{"compound": "RuI⁻ formation by electron attachment to gas-phase RuOI with loss of a neutral oxygen atom", "method": "CCSD(T)//ωB97X-D3(BJ)", "remark": "not checked against measurements; some of this molecule's thresholds have a large triples correction; a ground state's spin is unsure", "thermodynamic threshold (T = 0 K) [eV]": 3.11}
{"compound": "reaction TiBr4* + Al* → TiBr3* + AlBr* on Al-terminated γ-TiAl(110)", "method": "harmonic transition-state theory on r2SCAN+rVV10//rev-vdW-DF2", "remark": "the same calculation in rev-vdW-DF2 missed its lab check on barriers; the slab's lower magnetic state isn't used", "common logarithm of the rate constant of the forward reaction in s⁻¹ per site, at 200 °C and unit coverages": 11.4, "common logarithm of the rate constant of the forward reaction in s⁻¹ per site, at 300 °C and unit coverages": 11.6, "common logarithm of the rate constant of the forward reaction in s⁻¹ per site, at 400 °C and unit coverages": 11.7}
{"compound": "HCOOH* dissociation to CHOH* + O* on F/Mo(110) with 10.7 F atoms/nm²", "system": "supercell area of 1.12 nm²", "method": "harmonic transition-state theory on rev-vdW-DF2", "remark": "this method missed its lab check on clean surfaces' barriers; the layer rearranges into a higher form than its reference, and a lower one may exist; the layer has a lower arrangement that the search missed; the barrier may be far too high, as the top wasn't joined to the reactant; no saddle, as the path falls straight to the products", "log10 of the forward rate constant in s⁻¹ at 200 °C": 8.1, "log10 of the forward rate constant in s⁻¹ at 300 °C": 8.9, "log10 of the forward rate constant in s⁻¹ at 400 °C": 9.5, "log₁₀(k_−1/s⁻¹), reverse step, per site with θ = 1 for each reacting adsorbate, T = 300 °C": -1.1}
{"compound": "gaseous TeEt2", "system": "name: diethyltellurium", "method": "ωB97M-V//ωB97X-D3(BJ)", "remark": "the ion is at best metastable", "Te 5p contribution to the orbital occupied by the extra electron in the fragmented anion [%]": 96, "RMS radius of the excess-electron orbital in the fragmented anion [Å]": 1.8}
{"compound": "SiBr3CH3 on the Si/Ti-terminated C54 TiSi2(131) surface (a < b < c setting)", "method": "optB88-vdW//rev-vdW-DF2", "remark": "the same calculation in rev-vdW-DF2 missed its lab check on binding energies", "adsorption Gibbs free energy ΔG_ads(T, p) at T = 200 °C and p = 10 Pa, harmonic approximation [eV]": 0.02, "adsorption Gibbs free energy ΔG_ads(T, p) at T = 300 °C and p = 10 Pa, harmonic approximation [eV]": 0.28, "adsorption Gibbs free energy ΔG_ads(T, p) at T = 400 °C and p = 10 Pa, harmonic approximation [eV]": 0.53}
{"compound": "amorphous Ta2O5 surface with an OH density of 4.7 nm⁻²", "system": "reaction O-H* + Ru(PhEt)(Et-chd) → O-Ru(PhEt)(Et-chd·H)* (Ru(PhEt)(Et-chd) = (1-ethyl-1,4-cyclohexadiene)(ethylbenzene)ruthenium), 1.27 nm² periodic slab, gas held at 10 Pa", "method": "transition-state theory on ωB97M-V//r2SCAN+rVV10", "remark": "r2SCAN+rVV10 missed its lab check on sticking probabilities; a lower path may exist; a structure isn't fully relaxed; one patch of a glass that a learned potential made; the slab has a lower form; with estimated vibrations", "Arrhenius activation energy of the reaction from the adsorbed state at 250 °C [eV]": 0.61, "log10 of the rate constant from the adsorbed state in s⁻¹ at 250 °C": 5.8, "base-10 logarithm of the per-site forward rate in s⁻¹ at 250 °C, assuming no reverse reaction": 4.1}
{"compound": "amorphous Al2O3 surface with F at an areal density of 7.2 atoms/nm²", "system": "Hf atom (bonded to 4 Cl, and to F and O of the surface) of intact adsorbed HfCl4, surface coverage 0.90 nm⁻²", "method": "HSE06 ΔSCF on r2SCAN+rVV10 geometries", "remark": "its lab check passed, but had no case like this; one small patch, and a learned potential made the glass; the surface is metastable, as it has a lower form; its calibration, in a metal, may not carry over; at best metastable, as a reacted form is lower; less sure for a transition metal in a compound", "Hf 4f7/2 core-level binding energy (CLBE, from the surface's pre-adsorption vacuum level, aligned to one measured peak) [eV]": 23.33}
{"compound": "InGaZnO4 with an amorphous structure", "system": "O atom (bonded to 2 In and 2 Ga at 1.93 to 2.44 Å), pristine, quenched model 6", "method": "HSE06 on r2SCAN geometries", "remark": "such values missed their lab check; a learned potential made the glass", "¹⁷O quadrupolar coupling constant C_Q [MHz]": 3.87}